First-principles data

| formula | space group | method | remark | result |
|---|---|---|---|---|
| Ca3Zn3In8 | Immm, #71 | DFT-r2SCAN | - | interband ε2 (0.5 eV) 79; interband ε2 (0.75 eV) 69; interband ε2 (1 eV) 60; interband ε2 (1.25 eV) 46; interband ε2 (1.5 eV) 34; interband ε2 (2 eV) 28 |
| Ba3ScP3 | P21/c, #14 | r2SCAN+rVV10 | - | hole mass (normal to the bc plane) 1.4 m_e; hole mass (along b) 3.2 m_e; hole mass (along c) 6.5 m_e |
| PTeSe3 | P21/c, #14 | r2SCAN+rVV10 | - | mean Bader charge (P) 0.40 e; mean Bader charge (Te) 0.43 e; mean Bader charge (Se) -0.28 e |
| Cs2AgCrBr6 | Fm-3m, #225 | r2SCAN+SOC | - | orbital moments (spins along c, Ag) 0.003 μB; orbital moments (spins along c, Cr) 0.009 μB; orbital moments (spins along a, Ag) 0.000 μB; orbital moments (spins along a, Cr) 0.009 μB |
| LiNi3Si | Cmcm, #63 | DFT-r2SCAN | - | interband ε2 (3 eV) 9.3; interband ε2 (5 eV) 6.3 |
| Ca2Pd3 | Immm, #71 | DFT-r2SCAN | - | absorption of a small sphere in water (400 to 700 nm) 18 μm²/μm³; absorption of a small sphere in water (700 to 1350 nm) 7.2 μm²/μm³ |
| LaNi4Al8 | I4/mmm, #139 | DFT-r2SCAN | metallic, and in good metals electrons carry most of the heat | bulk over shear modulus 1.45; longitudinal sound speed 6.92 km/s; transverse sound speed 4.14 km/s; mean sound speed 4.58 km/s; Debye temperature 558 K; minimum lattice thermal conductivity 1.4 W/(m K) |
| CaB3O5(OH) | Pna21, #33 | DFT-r2SCAN | - | mean Bader charge (Ca) 1.67 e; mean Bader charge (H) 0.61 e; mean Bader charge (B) 2.44 e; mean Bader charge (O) -1.60 e |
| Ba2Sr2P2O | I4/mmm, #139 | r2SCAN+rVV10 | - | bulk modulus 52 GPa |
| SnAs4S7 | P21/m, #11 | r2SCAN+rVV10 | - | mean Bader basin volume (Sn) 20.9 Å³; mean Bader basin volume (As) 18.3 Å³; mean Bader basin volume (S) 25.0 Å³ |
| Rb2MgSnF6 | Fm-3m, #225 | DFT-r2SCAN | - | mean electron effective mass 1.40 electron masses |
| Ho2OSeF2 | P63/m, #176 | DFT-r2SCAN | - | electrons per atom (filled shells, Ho 5d) 1.3; band centre from the valence band top (filled shells, Ho 5d) -4.02 eV; electrons per atom (filled shells, O 2p) 4.9; band centre from the valence band top (filled shells, O 2p) -3.05 eV; electrons per atom (filled shells, Se 4p) 4.7; band centre from the valence band top (filled shells, Se 4p) -1.37 eV |
| Cs2O2 | Immm, #71 | r2SCAN+rVV10 | - | gap slope with pressure 84.1 meV/GPa; calculated gap slope with log volume -2.38 eV; calculated least direct gap slope with log volume -2.52 eV; hydrostatic bulk modulus 28.3 GPa |
| Bi3Se4Br | C2/m, #12 | DFT-HSE06 | - | calculated least direct gap 1.60 eV; calculated band gap with spin-orbit coupling 1.01 eV; calculated least direct gap with spin-orbit coupling 1.04 eV |
| Ag3AuS2 | I4132 | DFT-HSE06 | - | calculated band gap 1.1 eV |
| Ni5RhSe8 | F-43m, #216 | DFT-r2SCAN | - | magnetisation 0.024 T; spin polarisation at Fermi level 26 % |
| SrLaCuTeS2 | Cmcm, #63 | r2SCAN+rVV10 | - | energy above hull 80 meV/atom; cohesive energy 4.93 eV/atom; density 4.83 g/cm³; formation energy with spin-orbit coupling -1.763 eV/atom |
| NdCoGe | P4/nmm, #129 | DFT-r2SCAN | - | interband ε2 (0.5 eV) 43; interband ε2 (0.75 eV) 31; interband ε2 (1 eV) 28; interband ε2 (1.25 eV) 23; interband ε2 (1.5 eV) 17; interband ε2 (2 eV) 14 |
| SrRuO3 | P63/mmc, #194 | DFT-r2SCAN | - | mean spins with what they induce (Ru) 1.38 μB |
| InSnIBr4 | C2/m | r2SCAN+rVV10 | - | calculated least direct gap with spin-orbit coupling 2.37 eV |
| Ra3NpO6 | C2/m | DFT-r2SCAN | - | electron mass (along b) 23 m_e |
| TlAgUSe4 | P-1, #2 | r2SCAN+rVV10 | - | calculated band gap with spin-orbit coupling 0.00 eV |
| La4Ti3O12 | P-1, #2 | DFT-r2SCAN | - | formation energy -3.6 eV per atom |
| YCo2Al2B | P4/mmm, #123 | DFT-r2SCAN | - | net magnetic moment 0.2 μB per atom |
| BaSrAg2Bi2 | P-3m1, #164 | r2SCAN+rVV10 | - | sunlight absorbed by an opaque piece 55 %; daylight through a 10 nm film 19 %; width of hyperbolic range 0.00 eV; mean interband ε2 from 800 to 2500 nm 6.1 |
| Mg2PtBi | P4/mmm, #123 | DFT-r2SCAN | - | mean Bader basin volume (Mg) 6.5 Å³; mean Bader basin volume (Pt) 33.5 Å³; mean Bader basin volume (Bi) 37.5 Å³ |
| Rh2ZnIn | Fm-3m | DFT-r2SCAN | - | bulk modulus 183 GPa |
| Ca2Pt4GaSi3 | P-4m2 | DFT-r2SCAN | - | mean Bader charge (Ca) 1.44 e; mean Bader charge (Pt) -1.53 e; mean Bader charge (Ga) 0.59 e; mean Bader charge (Si) 0.88 e |
| BaZnP2O7 | P-1 | r2SCAN shifted to the HSE06 gap | - | refractive index at long wavelengths 1.67; electronic permittivity 2.78; refractive index at 589 nm 1.68; birefringence at long wavelengths 0.026; birefringence at 589 nm 0.027; Abbe number 75 |
| CaNi | P63/mmc | r2SCAN+rVV10 | - | log moment slope with log volume 7.31; hydrostatic bulk modulus 33.2 GPa |
| BaLaPuO6 | P-31c | r2SCAN+U | - | field gradient Vzz (Ba) 3.97 ×10²¹ V/m²; field gradient's asymmetry (Ba) 0.00; quadrupole coupling size (Ba) 22.6 MHz; highest NQR line (Ba) 11.3 MHz; field gradient Vzz (La) 19.2 ×10²¹ V/m²; field gradient's asymmetry (La) 0.00 |
| Ta5Nb2W5 | C2/m, #12 | DFT-r2SCAN | - | elastic constant (C44) 87.7 GPa; elastic constant (C55) 58.9 GPa; elastic constant (C66) 62.9 GPa; elastic constant (C15) 1.3 GPa; elastic constant (C25) 0.1 GPa; elastic constant (C35) 2.9 GPa |